ordered Hf0.5Zr0.5Ni2 (F-43m), neutral hafnium on the nickel site (Hf_Ni), 24-atom simulation cell | DFT-PBEsol | density of states within about 0.4 eV of the Fermi level 0.897 states/eV per atom
Nb2V3Al (R-3m) | DFT-HSE06 | density of states within about 0.4 eV of the Fermi level 0.786 states/eV per atom
CaLaPd4Ge2 (P-6m2) | r2SCAN+SOC | density of states within about 0.4 eV of the Fermi level 0.533 states/eV per atom
Co20Al3B6 (Fm-3m), Se substituting for B, 1 in 6 | DFT-r2SCAN | density of states within about 0.4 eV of the Fermi level 0.825 states/eV per atom | spin polarisation near the Fermi level -54.17 % | largest spin moment on one atom 1.640 μB
TiCo8 (C2/m) | DFT-PBEsol | density of states within about 0.4 eV of the Fermi level 1.155 states/eV per atom | spin polarisation near the Fermi level -52.75 % | largest spin moment on one atom 1.384 μB
SrLaAs2O8 (I-4), arsenic-site silicon (Si_As) (site 1 of 2), 1-in-4 replacement | DFT-r2SCAN | density of states within about 0.4 eV of the Fermi level 0.729 states/eV per atom
Al4NPAs2 (Pmm2) | DFT-HSE06 | density of states within about 0.4 eV of the Fermi level 0.012 states/eV per atom
Ta3Nb5 (P4/mmm), neutral Nb vacancy (site 2 of 3), 32-atom cell | DFT-PBEsol | density of states within about 0.4 eV of the Fermi level 1.329 states/eV per atom
CaTi3Bi4 (Fmmm), Zr substituting for Ca, 1 in 4 | DFT-HSE06 | density of states within about 0.4 eV of the Fermi level 0.332 states/eV per atom
VCuAl (P4/nmm), vanadium-site zirconium (Zr_V), 1-in-8 replacement | DFT-HSE06 | density of states within about 0.4 eV of the Fermi level 0.361 states/eV per atom
MgZr2In (P4/mmm), magnesium-site zinc (Zn_Mg), 1-in-8 replacement | DFT-HSE06 | density of states within about 0.4 eV of the Fermi level 0.663 states/eV per atom
MgCo2BiO6 (R3), neutral cobalt on the magnesium site (Co_Mg), 40-atom simulation cell | r2SCAN+rVV10 (remark: doubtful: the run may have ended in a false, metastable or unconverged electronic or spin state) | density of states within about 0.4 eV of the Fermi level 0.386 states/eV per atom | spin polarisation near the Fermi level -24.80 % | net spin moment of the cell 15.4 μB
Ba2Ag3GaSn4 (P-4m2), silver-site indium (In_Ag) (4-fold site), 1-in-12 replacement | DFT-PBEsol | density of states within about 0.4 eV of the Fermi level 0.367 states/eV per atom
Sc5Sn2Sb (I4/mcm), neutral H interstitial, 32-atom cell | DFT-PBEsol | density of states within about 0.4 eV of the Fermi level 1.098 states/eV per atom
Pd6SnSb2 (P-62m), neutral palladium vacancy (V_Pd) (12-fold site), 27-atom simulation cell | v2-sregTM | density of states within about 0.4 eV of the Fermi level 0.394 states/eV per atom
NbCo2Al3 (P4/mmm), neutral cobalt vacancy (V_Co), 24-atom simulation cell | DFT-HSE06 | density of states within about 0.4 eV of the Fermi level 0.331 states/eV per atom